Computed values

At the r2SCAN meta-GGA level, a (111)-oriented surface of beta-WB shows a vacuum work function of 4.8 eV.
At the r2SCAN+rVV10 level, Ag2CdSiTe2Se2 in C2, monoclinic shows a ρ of 5.73 g cm⁻³, a decomposition energy (negative if stable) of 60 meV/atom and an atomisation energy per atom of 3.15 eV per atom.
At the r2SCAN+U level, W2O3(PO4)2 in P21/c, monoclinic shows an E_f of -2.3 eV per atom.
According to r2SCAN meta-GGA, Fe2Co in I4/mmm has an E_f of -0.2 eV per atom.
According to r2SCAN meta-GGA, NaAg3Ru2(SO4)6 in C2/m has an E_f of -1.2 eV per atom.
According to r2SCAN meta-GGA, BaGeF6 in R-3m has a shear modulus μ of 27 GPa and a Young modulus of 71 GPa.
According to r2SCAN meta-GGA, Pr2Si2S7 in P21/c, monoclinic (remark: 4f moments left out) has a total magnetic moment per atom of 0.0 μB/atom.
At the r2SCAN+rVV10 level, MnP-type MoAs shows a total magnetic moment per atom of 0.0 μB/atom.
According to r2SCAN meta-GGA, RuSeS in P213 has an E_f of -0.6 eV per atom.
According to r2SCAN meta-GGA, V5Ni2Ru in Pmm2, orthorhombic (remark: the magnetic order is undecided) has a total magnetic moment per atom of 0.0 μB/atom.
In experiments on Mg2GeO4 (spinel, Fd-3m), the optical gap is 5.1 eV (film, spectroscopic ellipsometry). According to HSE06 hybrid DFT, γ-Mg2GeO4 has a calculated band gap of 5.2 eV.
At the HSE06 hybrid DFT level, RbScW2O8 in P2/c, monoclinic shows a calculated band gap of 4.7 eV.